First-principles data

[r²SCAN] Gd₄TiO₄Se₄ in No. 12: electron effective mass m* = 0.66 m_e
[r²SCAN+U] La₂CuNiO₆ in No. 148: nearest-neighbour Ni–O distance = 1.91 Å, nearest-neighbour Cu–O distance = 1.99 Å, nearest-neighbour La–O distance = 2.45 Å
[r²SCAN] Sr₆Mg₅In in No. 65: hyperbolic bandwidth = 0.00 eV, average interband ε₂ between 800 and 2500 nm = 21
[r²SCAN+rVV10] Rb₂Hg₃Cl₈ in No. 12: mean atomic volume = 31.1 Å^3/atom
[r²SCAN] LiAsSeS in Pm: DOS effective mass m_d* of the conduction band = 0.35 m_e, effective density of states at the conduction band edge at 300 K = 5.2e+18 cm^-3, energy distance from the lowest conduction band to the next = 0.77 eV, hole effective mass m_h* = 0.31 m_e, hole DOS effective mass = 1.5 m_e, valence band effective density of states N_v at 300 K = 4.8e+19 cm^-3
[r²SCAN+rVV10] Ba12Pt2Bi5 in C2/m: Ba 5d contribution to N(E_F) in states per eV per Ba atom = 0.15, Pt 5d contribution to N(E_F) in states per eV per Pt atom = 0.018, Bi 6s contribution to N(E_F) in states per eV per Bi atom = 0.006, Bi 6p contribution to N(E_F) in states per eV per Bi atom = 0.049
[r²SCAN] Sr₂Mg₆Si₃ in No. 189: shear modulus μ = 31.6 GPa, Young's modulus E = 76.8 GPa, ν = 0.22, mass density = 2.50 g/cm^3, bulk modulus under hydrostatic loading = 45.3 GPa, universal elastic anisotropy index = 0.10
[r²SCAN] MnCu5Au4 in C2/m: Bader volume averaged over Mn sites = 10.8 Å^3, Bader volume averaged over Cu sites = 11.6 Å^3, Bader volume averaged over Au sites = 18.6 Å^3
[r²SCAN+rVV10] Au₃Ge₂Bi₂ in No. 12: stiffness matrix element C11 = 85.3 GPa, stiffness matrix element C12 = 70.3 GPa, stiffness matrix element C13 = 54.5 GPa, stiffness matrix element C22 = 105 GPa, stiffness matrix element C23 = 41.7 GPa, stiffness matrix element C33 = 81.7 GPa
[r²SCAN] Ba2Ag3Zn in Fmmm: unscreened Drude plasma frequency ħω_p = 3.84 eV, lowest principal unscreened plasma frequency = 3.03 eV, energy of the lowest-lying plasmon = 7.49 eV, plasmonic FOM (−Re ε/Im ε) at 633 nm = 0.82, total solar absorptance of an opaque surface = 37 %, luminous transmittance T_lum for a 10 nm thin film = 40 %
[r²SCAN+U] Hg6Cr2O9 in P212121: calculated bandgap = 2.14 eV
[r²SCAN] Cu2SnS2 in Pm, 119Sn Mössbauer spectrum: Sn isomer shift δ (vs. CaSnO₃ or SnO₂) = 3.53 mm/s, quadrupolar splitting for Sn = 1.07 mm/s, EFG V_zz (Sn) = -12.8 ×10²¹ V/m², η_Q(Sn) = 0.15
[r²SCAN+rVV10] BaLa3S4 in P63/mmc: Re ε_r at 633 nm wavelength = -0.89, imaginary part of the relative permittivity at 633 nm = 1.5
[r²SCAN] Na₄Sc₃TcO₈ in No. 166: mean atoms-in-molecules (AIM) charge on Na = 0.86 e, mean atoms-in-molecules (AIM) charge on Sc = 2.04 e, mean atoms-in-molecules (AIM) charge on Tc = 1.61 e, mean atoms-in-molecules (AIM) charge on O = -1.40 e
[r²SCAN with spin–orbit coupling] CsThSe2Cl in P21/m: SOC-induced valence-band spin splitting = 0.00 meV, valence-band spin-splitting coefficient α = 0.00 eV Å, CB spin splitting = 0.00 meV, conduction-band spin-splitting constant α = 0.00 eV Å
[r²SCAN+U shifted to the HSE06 gap] YFePoO₆ in No. 163: long-wavelength refractive index = 2.10, electronic contribution to the dielectric constant = 4.41, 589 nm refractive index = 2.19, zero-frequency electronic birefringence Δn(0) = 0.117, double refraction for 589 nm light = 0.135, Abbe coefficient = 14